Mg4Pt3Sb4 (space group I-42m, No. 121) | r²SCAN | net moment 0.00 μB per atom
GaO6Sn2Ta (space group R3, No. 146) | HSE | net moment 0.00 μB per atom
Al3Mg3NiSi2 (space group P-62m, No. 189) | r²SCAN | net moment 0.00 μB per atom
CuSb2YZn (space group P3m1, No. 156) | r²SCAN | net moment 0.00 μB per atom
Fe3IrN (space group Pm-3m) | GGA-PBE | net moment 1.56 μB per atom
AgCa2Si3 (space group Fmmm, No. 69) | r²SCAN | net moment 0.00 μB per atom
ZrTiTe4 (space group P2/m) | r2SCAN+rVV10 | net moment 0.00 μB per atom
Na3S4V (space group P-42_1c, No. 114) | r2SCAN+rVV10 | net moment 0.00 μB per atom
Cd2ZnO3 (space group R3m) | r²SCAN | net moment 0.00 μB per atom
LuHSe (space group P-6m2) | r²SCAN | net moment 0.00 μB per atom
Al3BMo2Zr3 (space group P-62m, No. 189) | r²SCAN | net moment 0.00 μB per atom
In2MgSe4 (space group R-3m, No. 166) | HSE | net moment 0.00 μB per atom
Li3Pb2 (space group I4/mmm) | r²SCAN | net moment 0.00 μB per atom
B2MoRh2 (space group P3_1, No. 144) | r²SCAN | net moment 0.00 μB per atom
AsSeY (space group P4/nmm, No. 129) | r²SCAN | net moment 0.00 μB per atom
Ge2PdPtSe2 (space group P2_1, No. 4) | DFT-LDA | net moment 0.00 μB per atom